At the vdW-DF2 level, Al1 In3 N3 Sb1 (Pm, no. 6) shows a N(E) within ~0.2 eV of E_F of 0.161 states/eV per atom.

At the DFT-r2SCAN level, β-Li2SO4 shows a shortest bond length from S to its first coordination sphere of 1.478 Å and a longest S–neighbour distance in the first coordination sphere of 1.483 Å.

According to DFT-PBEsol, Cs1 H6 K1 O6 Pb1 (R3, no. 146) has an enthalpy of formation of -1.2 eV/atom.

According to DFT-HSE06, a sheet of VSe2 (on the lattice of MoSe2) has a calculated band-gap energy of 1.0 eV.

According to PBE+D4, diamond (C) (-1% biaxial strain in the (001) plane) has a low-frequency dielectric constant of 6. Measurements on unstrained C (diamond, Fd-3m) find a static permittivity of 5.5 (298 K).

According to optB86b-vdW, Cu2 La2 Sn1 Zn1 (Pc, no. 7) has a calculated band-gap energy of 0.0 eV.

According to DFT-PBEsol, Al1 B4 N5 (R3m, no. 160) (+2% biaxial strain in the (10-10) plane) has a direction-averaged hole mass m_h (harmonic mean) of 0.928 m0, an E_strained − E_unstrained of 12.98 meV atom⁻¹ and a direction-averaged in-plane stress σ_ip (positive for tension) of 15.24 GPa.

According to PET-OMAD-S (machine-learned potential), Ga1 N4 Sc2 Y1 (I-4m2, no. 119) has an enthalpy of formation of -1.4 eV/atom.

According to MACE-MPA-0 (machine-learned potential), Sn4Se3S (Pm-3m) has an enthalpy of formation of -0.4 eV/atom.

At the DFT-r2SCAN level, CoPt2NiSi4 (Pm) shows a N(E) within ~0.2 eV of E_F of 0.236 states/eV per atom.

At the GLLB-SC level, In1 O6 Sc3 (Pm, no. 6) shows a calculated band-gap energy of 5.3 eV.

At the MACE-MPA-0 (machine-learned potential) level, Co1 Ge1 Pt5 Si2 (Pm, no. 6) shows a cell volume per atom of 15 A^3/atom.

At the DFT-PBE level, Mn1 Ta2 V1 (P2/m, no. 10) (-2% biaxial strain in the (001) plane) shows a cell volume per atom of 15 A^3/atom.

According to DFT-PBEsol, As2 In7 P5 (R3m, no. 160) (-2.4% uniaxial strain along [0001]) has an E_strained − E_unstrained of 4.822 meV atom⁻¹ and an applied uniaxial stress (σ > 0 for tension) of -2.418 GPa.

According to SevenNet-0 (machine-learned potential), Al4 Cu1 Mg1 O8 (F-43m, no. 216) has a lowest q = 0 optical phonon frequency ν_opt (minus sign if imaginary) of 145.3 cm^-1.

At the DFT-PBEsol level, Na1 O4 Re1 (I41/amd, no. 141) shows a C44 of 4.27 GPa.